Simulation summary

Crystal; Theory; Remark; Thermochemical reaction threshold ΔE(0 K) [eV]
electron-impact ion-pair formation from gas-phase B(SiCl3)Cl2 yielding BCl2⁺ and SiCl3⁻; B2GP-PLYP-D3(BJ)//ωB97X-D3(BJ); not checked against measurements; 8.16